Computed values

* the gas-phase ligand exchange SiBr4 + Al(C2H5)3 → SiBr3CH2CH3 + Al(C2H5)2Br: PW6B95-D3(BJ)//ωB97X-D3(BJ) (remark: not checked against measurements) ΔHr(T = 298 K) -123.5 kJ mol⁻¹
* gas-phase abstraction Nb((CH3)3CN)(N(CH3)2)3 + OH → Nb((CH3)3CN)(CH3NCH2)(N(CH3)2)2 + H2O: PBE0-D3(BJ)//ωB97X-D3(BJ) (remark: the same calculation in ωB97M-V missed its lab check on transition metals' reaction enthalpies) ΔHr(T = 298 K) -121.4 kJ mol⁻¹
* gas-phase ligand exchange Cp2WH2 + SiCl₄ → Cp2W(H)Cl + SiHCl₃: r²SCAN-D4//ωB97X-D3(BJ) (remark: not checked against measurements) ΔHr(T = 298 K) 22.1 kJ mol⁻¹
* formation of Ru(N(CH₃)₂)F₄ and SiH₃F from RuF₅ and SiH₃N(CH₃)₂ by gas-phase ligand exchange: r²SCAN-D4//ωB97X-D3(BJ) (remark: not checked against measurements) ΔHr(T = 298 K) -202.0 kJ mol⁻¹
* gas-phase reaction Ir(C₂H₄)(acac) + CH₄ → IrH(C₂H₄)(acac)(CH₃), acac: acetylacetonate: r²SCAN-D4//ωB97X-D3(BJ) (remark: the same calculation in ωB97M-V missed its lab check on transition metals' reaction enthalpies) ΔHr(T = 298 K) -105.3 kJ mol⁻¹
* homogeneous gas reaction in which PtHCl(CO)₂ and AlH₃ swap ligands to yield PtH₂(CO)₂ and AlH₂Cl: r²SCAN-D4//ωB97X-D3(BJ) (remark: not checked against measurements) ΔHr(T = 298 K) -122.1 kJ mol⁻¹
* the gas-phase protolysis SiCl(CH3)3 + PH3 → CH3Si(CH3)2PH2 + HCl: CCSD(T)//ωB97X-D3(BJ) ΔHr(T = 298 K) 90.5 kJ mol⁻¹
* the gas-phase ligand exchange SiH3N(CH3)2 + In(CH3)3 → SiH2(CH3)(N(CH3)2) + InH(CH3)2: ωB97M-V//ωB97X-D3(BJ) (remark: not checked against measurements) ΔHr(T = 298 K) -28.8 kJ mol⁻¹, molar Gibbs energy change on reaction at 100 °C and a pressure of 1 bar -22.9 kJ mol⁻¹, molar Gibbs energy change on reaction at 200 °C and a pressure of 1 bar -21.6 kJ mol⁻¹, molar Gibbs energy change on reaction at 300 °C and a pressure of 1 bar -20.3 kJ mol⁻¹, molar Gibbs energy change on reaction at 400 °C and a pressure of 1 bar -19.1 kJ mol⁻¹
* gas-phase proton-transfer reaction WOF₂I₂ + HI → WOFI₃ + HF: r²SCAN-D4//ωB97X-D3(BJ) (remark: the same calculation in ωB97M-V missed its lab check on transition metals' reaction enthalpies) ΔHr(T = 298 K) 47.1 kJ mol⁻¹
* homogeneous gas reaction in which Sc(CH₃)₂Cl and Al(CH₃)₃ swap ligands to yield Sc(CH₃)₃ and Al(CH₃)₂Cl: ωB97M-V//ωB97X-D3(BJ) (remark: not checked against measurements) ΔHr(T = 298 K) 64.5 kJ mol⁻¹, molar Gibbs energy change on reaction at 100 °C and a pressure of 1 bar 59.3 kJ mol⁻¹, molar Gibbs energy change on reaction at 200 °C and a pressure of 1 bar 57.8 kJ mol⁻¹, molar Gibbs energy change on reaction at 300 °C and a pressure of 1 bar 56.2 kJ mol⁻¹, molar Gibbs energy change on reaction at 400 °C and a pressure of 1 bar 54.5 kJ mol⁻¹
* gas-phase formation of Ti(SiCl₃)Cl₃ and SiCl₃CH₃ from Ti(CH₃)Cl₃ and Si₂Cl₆ by silylation: CCSD(T)//ωB97X-D3(BJ) (remark: not checked against measurements) ΔHr(T = 298 K) -22.9 kJ mol⁻¹
* gas-phase abstraction Ru(Me-amd)2(CO)2 + CH3 → Ru(CH3NC(CH3)NCH2)(Me-amd)(CO)2 + CH4, Me-amd: N,N'-dimethylacetamidinate: PW6B95-D3(BJ)//ωB97X-D3(BJ) (remark: the same calculation in ωB97M-V missed its lab check on transition metals' reaction enthalpies) ΔHr(T = 298 K) -94.5 kJ mol⁻¹
* the gas-phase ligand exchange Ir(acac)(cod) + Al(CH3)3 → Ir(CH3)(cod) + Al(acac)(CH3)2, acac: acetylacetonate, cod: 1,5-cyclooctadiene: PW6B95-D3(BJ)//ωB97X-D3(BJ) (remark: not checked against measurements) ΔHr(T = 298 K) -46.8 kJ mol⁻¹
* gas-phase proton-transfer reaction WO₂Cl₂ + PH₃ → WO₂(PH₂)Cl + HCl: PBE0-D3(BJ)//ωB97X-D3(BJ) (remark: the same calculation in ωB97M-V missed its lab check on transition metals' reaction enthalpies) ΔHr(T = 298 K) 76.4 kJ mol⁻¹
* homogeneous gas reaction in which ScCl₃ and GeH₄ swap ligands to yield ScHCl₂ and GeH₃Cl: PW6B95-D3(BJ)//ωB97X-D3(BJ) (remark: not checked against measurements) ΔHr(T = 298 K) 155.5 kJ mol⁻¹
* gas-phase proton-transfer reaction RuCl₄ + HCOOH → Ru(HCOO)Cl₃ + HCl: r²SCAN-D4//ωB97X-D3(BJ) (ωB97X-V for some structures) (remark: the same calculation in ωB97M-V missed its lab check on transition metals' reaction enthalpies; a ground state's spin is unsure) ΔHr(T = 298 K) 3.5 kJ mol⁻¹
* gas-phase proton-transfer reaction B(CH₃)₃ + CH₃CH₂OH → B(CH₃)₂(OCH₂CH₃) + CH₄: PW6B95-D3(BJ)//ωB97X-D3(BJ) ΔHr(T = 298 K) -147.0 kJ mol⁻¹
* the gas-phase reaction Hf(CH3O)(MeCp)2(CH3) + Si(O)(OSiH3)2 → Hf(OSi(OCH3)(OSiH3)2)(MeCp)2(CH3), second reactant: a molecular model of a silanone, which is an Si=O; surface modeled: silica: r²SCAN-D4//ωB97X-D3(BJ) (remark: not checked against measurements) ΔHr(T = 298 K) -341.2 kJ mol⁻¹
* gas-phase protolysis MoO2(acac)2 + HCl → MoO2(acac)Cl + Hacac, Hacac: acetylacetone (enol), acac: acetylacetonate: r²SCAN-D4//ωB97X-D3(BJ) (remark: the same calculation in ωB97M-V missed its lab check on transition metals' reaction enthalpies) ΔHr(T = 298 K) 11.5 kJ mol⁻¹
* the gas-phase protolysis ScClF2 + HF → ScF3 + HCl: r²SCAN-D4//ωB97X-D3(BJ) (remark: the same calculation in ωB97M-V missed its lab check on transition metals' reaction enthalpies) ΔHr(T = 298 K) -17.2 kJ mol⁻¹
* homogeneous gas reaction in which MoOF₄ and TiCl₄ swap ligands to yield MoOClF₃ and TiCl₃F: CCSD(T)//ωB97X-D3(BJ) (remark: not checked against measurements) ΔHr(T = 298 K) -0.6 kJ mol⁻¹
* the gas-phase protolysis Si(NH2)3(OCH3) + NH3 → Si(NH2)4 + CH3OH: CCSD(T)//ωB97X-D3(BJ) ΔHr(T = 298 K) 48.3 kJ mol⁻¹
* homogeneous gas reaction in which WH₂Br₃ and SiH₄ swap ligands to yield WH₃Br₂ and SiH₃Br: CCSD(T)//ωB97X-D3(BJ) (remark: not checked against measurements; strong spin-orbit coupling is left out) ΔHr(T = 298 K) 36.1 kJ mol⁻¹
* gas-phase protolysis Ru(dmpd)2 + HI → Ru(dmpd)I + Hdmpd, Hdmpd: 2,4-dimethyl-1,3-pentadiene, dmpd: 2,4-dimethylpentadienyl: ωB97M-V//ωB97X-D3(BJ) (remark: this method missed its lab check on transition metals' reaction enthalpies) ΔHr(T = 298 K) 58.4 kJ mol⁻¹, molar Gibbs energy change on reaction at 100 °C and a pressure of 1 bar 22.8 kJ mol⁻¹, molar Gibbs energy change on reaction at 200 °C and a pressure of 1 bar 14.2 kJ mol⁻¹, molar Gibbs energy change on reaction at 300 °C and a pressure of 1 bar 6.1 kJ mol⁻¹, molar Gibbs energy change on reaction at 400 °C and a pressure of 1 bar -1.7 kJ mol⁻¹
* the gas-phase abstraction Nb(CH3)3Cl2 + NH2 → Nb(CH2)(CH3)2Cl2 + NH3: r²SCAN-D4//ωB97X-D3(BJ) (remark: the same calculation in ωB97M-V missed its lab check on transition metals' reaction enthalpies; a species has a lower, rearranged form) ΔHr(T = 298 K) -44.4 kJ mol⁻¹
* the gas-phase ligand exchange ZrH2Cl2 + SiH4 → ZrH3Cl + SiH3Cl: PW6B95-D3(BJ)//ωB97X-D3(BJ) (remark: not checked against measurements) ΔHr(T = 298 K) 134.4 kJ mol⁻¹
* gas-phase proton-transfer reaction W(CH₃)₄(NH₂)₂ + NH₃ → W(CH₃)₃(NH₂)₃ + CH₄: ωB97M-V//ωB97X-D3(BJ) (remark: this method missed its lab check on transition metals' reaction enthalpies) ΔHr(T = 298 K) -97.7 kJ mol⁻¹, molar Gibbs energy change on reaction at 100 °C and a pressure of 1 bar -93.3 kJ mol⁻¹, molar Gibbs energy change on reaction at 200 °C and a pressure of 1 bar -92.1 kJ mol⁻¹, molar Gibbs energy change on reaction at 300 °C and a pressure of 1 bar -90.9 kJ mol⁻¹, molar Gibbs energy change on reaction at 400 °C and a pressure of 1 bar -89.6 kJ mol⁻¹
* abstraction reaction Ti(CH₃)Cl₃ + NH₂ → Ti(CH₂)Cl₃ + NH₃ in the gas phase: r²SCAN-D4//ωB97X-D3(BJ) (remark: the same calculation in ωB97M-V missed its lab check on transition metals' reaction enthalpies) ΔHr(T = 298 K) -32.1 kJ mol⁻¹
* bimolecular gas-phase addition step HF + RuOF₄ → Ru(OH)F₅: PW6B95-D3(BJ)//ωB97X-D3(BJ) (remark: not checked against measurements; spin-contaminated) ΔHr(T = 298 K) 76.0 kJ mol⁻¹
* the gas-phase insertion Ti(CH3)Cl3 + SiF2 → Ti(SiClF2)(CH3)Cl2: r²SCAN-D4//ωB97X-D3(BJ) (remark: the same calculation in ωB97M-V missed its lab check on transition metals' reaction enthalpies) ΔHr(T = 298 K) -51.0 kJ mol⁻¹
* the gas-phase protolysis ReCl5 + N2H4 → Re(NH2NH)Cl4 + HCl: r²SCAN-D4//ωB97X-D3(BJ) (remark: the same calculation in ωB97M-V missed its lab check on transition metals' reaction enthalpies; strong spin-orbit coupling is left out) ΔHr(T = 298 K) -79.9 kJ mol⁻¹
* homogeneous gas reaction in which MoHCl₄ and AlH₃ swap ligands to yield MoH₂Cl₃ and AlH₂Cl: ωB97M-V//ωB97X-D3(BJ) (remark: not checked against measurements) ΔHr(T = 298 K) -125.2 kJ mol⁻¹, molar Gibbs energy change on reaction at 100 °C and a pressure of 1 bar -135.7 kJ mol⁻¹, molar Gibbs energy change on reaction at 200 °C and a pressure of 1 bar -138.7 kJ mol⁻¹, molar Gibbs energy change on reaction at 300 °C and a pressure of 1 bar -141.9 kJ mol⁻¹, molar Gibbs energy change on reaction at 400 °C and a pressure of 1 bar -145.1 kJ mol⁻¹